{"compound": "InGa5As6", "space_group": "Pmm2", "method": "r2SCAN meta-GGA", "formation energy per atom [eV atom⁻¹]": -0.44}
{"compound": "trigonal SnGe12Si3", "space_group": "P3m1", "method": "DFT (PBEsol)", "remark": "without LO-TO splitting", "highest Γ-point phonon frequency [1/cm]": 389}
{"compound": "rhombohedral Ga7AlAs7P", "space_group": "R3m", "method": "DFT (PBEsol)", "bulk modulus B0 [GPa]": 71}
{"compound": "hexagonal RbAgSe", "space_group": "P63/mmc", "method": "PET-MAD-S 1.6 (machine-learned potential)", "formation energy per atom [eV atom⁻¹]": -0.83}